{"compound": "LaInSe3", "space_group": "Pnma", "system": "lattice parameters set to LaLuSe3 values", "method": "DD-RSH-CAM", "theoretical E_gap [eV]": 1.83}
{"compound": "Co2SiGe2", "space_group": "P-3m1", "system": "lattice parameters set to Co2GaGe2 values", "method": "HSE12s+SOC", "theoretical E_gap [eV]": 0.00}
{"compound": "CaCd5", "space_group": "P6/mmm", "system": "lattice parameters set to CaAu5 values", "method": "DFT (r2SCAN)", "theoretical E_gap [eV]": 0.00}
{"compound": "hexagonal Mg3BN3", "system": "(0001)-plane biaxial strain: +1.5%", "method": "DFT (r2SCAN)", "theoretical E_gap [eV]": 1.66}